silicon (100)-(2×1) with a single hydrogen on each dimer atom, etch step (*Si)2(*SiH)SiH + H2O(g) → (*Si)2(*SiH)Si(OH) + H2(g) (H2O replacing H), 1.18 nm² slab cell by rev-vdW-DF2//r²SCAN+rVV10 (remark: not checked against measurements) → adsorption energy of the reactant in the initial state, negative when bound -0.21 eV, net reaction energy including product desorption, relative to the separated reactants -0.58 eV, reaction energy from the separated reactants to the adsorbed products, before desorption -0.64 eV, energy of the desorbed gaseous product relative to its adsorbed state 0.06 eV
α-quartz SiO2(0001) with 9.7 Q2 silanols (OH groups) per nm², etch step (*O)SiF3 + HF(g) → *OH + SiF4(g) (HF breaking the last Si-O back bond, with a neighbouring group of the surface as the proton's relay; once the site has reacted with 1 HF), 1.44 nm² slab cell by RPBE//r²SCAN+rVV10 (remark: not checked against measurements) → adsorption energy of the reactant in the initial state, negative when bound -0.26 eV, net reaction energy including product desorption, relative to the separated reactants -1.08 eV, reaction energy from the separated reactants to the adsorbed products, before desorption -0.78 eV, energy of the desorbed gaseous product relative to its adsorbed state -0.30 eV